Calculated properties

compound, case, method, remark, result
elementary step NH3* → NH2* + H* on Cl-covered Mo(321) with 7.2 preadsorbed Cl atoms per nm², slab cell with a surface area of 1.11 nm², rev-vdW-DF2, this method missed its lab check on clean surfaces' barriers; any barrier to entering the layer is left out, ETS − E(gas-phase reactant) -0.17 eV
dissociation step *CH3OH → *CH3 + *OH on O/Ir(111) with 9.7 O atoms per nm² already on the surface, slab cell with a surface area of 1.03 nm², rev-vdW-DF2, "this method missed its lab check on clean surfaces' barriers; the barrier may be too high, as the path starts above the reactants' lowest state; the layer rearranges into a higher form than its reference, and a lower one may exist; the search may have missed a lower arrangement of the layer", "ETS − E(gas-phase reactant) 1.69 eV; change in transition-state energy from the clean surface, with both energies relative to the gas 0.24 eV"
reaction Ru(hfac)2(CO)2* → Ru(hfac)(CO)2* + hfac* on Ru(0001) precovered with 5.0 H per nm², "1.59 nm² cell, hfac: hexafluoroacetylacetonate", optB88-vdW//rev-vdW-DF2, the same calculation in rev-vdW-DF2 missed its lab check on clean surfaces' barriers; the search may have missed a lower arrangement of the layer; any barrier to entering the layer is left out; DFT didn't follow the whole path, ETS − E(gas-phase reactant) -2.51 eV
reaction Rh(C2H4)2(Cp)* → Rh(cyclo[CCHCHCHCH])(C2H4)2* + H* on Rh(211) precovered with 1.7 (Cp) per nm², slab cell with a surface area of 1.78 nm², optB88-vdW//rev-vdW-DF2, "the same calculation in rev-vdW-DF2 missed its lab check on clean surfaces' barriers; the layer rearranges into a higher form than its reference, and a lower one may exist; the search may have missed a lower arrangement of the layer", ETS − E(gas-phase reactant) -1.62 eV